Q: What does DD-r2SCAN give for the zirconium-zirconium pair (Zr_Si–Zr_Si) in α-quartz SiO2 (space group P3221, no. 154) (M_tot = 1 μ_B at q = +1, M_tot = 0 μ_B at q = 0) (remark: it has rearranged away from the named sites; the pair isn't bound at some charges; one vibration describes it poorly; such barriers missed their lab check, and real ones can be far lower)?
A: The nonradiative hole capture barrier in the Marcus approximation, charge state 0 before capture is 0.00 eV.

Q: What does r2SCAN give for the hydrogen-titanium pair (H_i–Ti_Al) in AlN (M_tot = 0 μ_B at q = +2, M_tot = 1 μ_B at q = +1, metastable state at q = +1) (remark: one charge is never the lowest (negative U); the pair isn't bound at some charges; such barriers missed their lab check, and real ones can be far lower)?
A: The Marcus barrier for electron capture in charge state +2 is 0.59 eV, the classical barrier for hole capture at charge state +1 (configuration-coordinate diagram) is 1.29 eV and the nonradiative hole capture barrier in the Marcus approximation, charge state +1 before capture is 1.16 eV.